DFT results

[AM05] trigonal K6OSe2 [P-3m1]: heat of formation = -1.02 eV per atom
[PET-OMAD-S (machine-learned potential)] cubic Hf4C [Pm-3m]: heat of formation = -0.33 eV per atom
[r²SCAN+D3(BJ)] orthorhombic BaCaMg4Sb4 [Cmmm], (1,1) superlattice: median optical transition energy = 3.347 eV
[DFT-r2SCAN] orthorhombic Rh5Pb [Cmmm]: average DOS within approximately ±0.4 eV of the Fermi level = 1.246 states/eV per atom
[HSE03] Sb2SSe2, 2D slab, 180°-twisted bilayer, Se-on-S stacking: electron affinity (EA) = 4.84 eV
[PBE0] tetragonal MgPbP2 [I-42d]: computed band-gap energy = 1.73 eV
[DFT-PBEsol] tetragonal Mn2Co4SiGe [P4/mmm], (1,1) superlattice: total magnetic moment per atom = 1.25 μ_B/atom
[r²SCAN+D3(BJ)-ATM] cubic MgY3C [Pm-3m]: heat of formation = -0.34 eV per atom